Simulation summary

- amorphous InGaO_x (In/Ga = 1/2), Ga atom (bonded to 4 O; 3.27 Å from the defect) at interstitial H (charge -1; as H on metal; nearest metals Ga at 1.5 Å, Ga at 1.9 Å, Ga at 2.8 Å, In at 3.0 Å and Ga at 3.1 Å): HSE06 on r2SCAN geometries (remark: such values missed their lab check; a learned potential made the glass; usually not the lowest form at this charge; the sign means little, as η is near 1) ⁷¹Ga quadrupolar coupling constant C_Q -12.0 MHz
- Ga2O3 in the amorphous state, Ga atom (bonded to 4 O; to 5 O without the defect; 2.38 Å from the defect) at an O vacancy (charge +2; the missing O was bonded to 3 Ga; nearest metals Ga at 1.9 Å, Ga at 2.1 Å, Ga at 2.4 Å, Ga at 3.5 Å and Ga at 3.5 Å): HSE06 on r2SCAN geometries (remark: such values missed their lab check; a learned potential made the glass) ⁷¹Ga quadrupolar coupling constant C_Q 35.0 MHz
- amorphous GaZnO_x (Ga/Zn = 2/1), Ga atom (bonded to 4 O; 3.96 Å from the defect) at interstitial H (charge -1; as a hydroxyl; nearest metals Ga at 2.4 Å, Ga at 2.4 Å, Ga at 2.6 Å, Ga at 2.9 Å and Ga at 3.0 Å): LAK on r2SCAN geometries (remark: such values missed their lab check; a learned potential made the glass; metals trap two of the electrons; includes a lasting rearrangement of the glass) ⁷¹Ga quadrupolar coupling constant C_Q 8.6 MHz
- amorphous Ga-Zn oxide (Ga:Zn = 5:1), Ga atom (with a share of the trapped electrons; neighbours O at 1.85, 1.90 and 1.92 Å; nearest metal Ga at 2.45 Å; 1.62 Å from the defect) at an O vacancy with one H 2.1 Å away (charge -1; as H on metal; the missing O was bonded to 3 Ga; the metals nearest to the vacant site are Ga at 1.5 Å, Ga at 1.6 Å, Ga at 2.1 Å, Ga at 3.2 Å and Zn at 3.3 Å): HSE06 on r2SCAN geometries (remark: such values missed their lab check; a learned potential made the glass; metals trap two of the electrons) ⁷¹Ga quadrupolar coupling constant C_Q -23.3 MHz, asymmetry parameter η of the electric field gradient tensor 0.72
- amorphous In-Ga oxide (In:Ga = 2:1), Ga atom (bonded to 5 O; 2.06 Å from the defect) at an O vacancy with one H 4.4 Å away (charge +1; as H on metal; the missing O was bonded to 1 In and 2 Ga; the metals nearest to the vacant site are Ga at 2.1 Å, Ga at 2.5 Å, In at 2.7 Å, In at 3.1 Å and Ga at 3.2 Å): LAK on r2SCAN geometries (remark: such values missed their lab check; a learned potential made the glass; the sign means little, as η is near 1) ⁷¹Ga quadrupolar coupling constant C_Q -9.7 MHz
- a-In–Ga–Zn–O with cation ratio In:Ga:Zn = 1:4:1, Ga atom (bonded to 5 O at 1.86 to 2.03 Å), pristine, quenched model 4: r²SCAN (remark: such values missed their lab check; a learned potential made the glass) ⁷¹Ga quadrupolar coupling constant C_Q -11.2 MHz, asymmetry parameter η of the electric field gradient tensor 0.82
- amorphous InGaO_x (In/Ga = 1/5), Ga atom (bonded to 4 O; 3.57 Å from the defect) at interstitial H (charge -1; as a hydroxyl; nearest metals Ga at 2.4 Å, Ga at 2.5 Å, In at 2.6 Å, Ga at 3.0 Å and Ga at 3.1 Å): r²SCAN (remark: such values missed their lab check; a learned potential made the glass; metals trap two of the electrons, and in HSE06 such forms are almost never as stable as charge +1) ⁷¹Ga quadrupolar coupling constant C_Q -17.3 MHz, asymmetry parameter η of the electric field gradient tensor 0.65